With r²SCAN+rVV10//rev-vdW-DF2, we obtain for the reaction SiHCH3* → CH3* + SiH* on Si-terminated TaSi2(10-12) (remark: not checked against measurements; the surface itself rearranges) a reaction energy E_rxn, non-interacting separate adsorbates of -0.01 eV.